According to r²SCAN, tetragonal SnRh6Ta [P4/mmm] has an enthalpy of formation of -0.49 eV atom⁻¹.
At the r²SCAN+rVV10 level, orthorhombic Zr2Ba3S7 [Cmmm] shows an enthalpy of formation of -2.13 eV atom⁻¹.
According to r²SCAN, orthorhombic Pt2U [Cmcm] has an enthalpy of formation of -0.92 eV atom⁻¹.
According to r²SCAN, orthorhombic Ra2CmO4 [Pbam] has an enthalpy of formation of -2.81 eV atom⁻¹.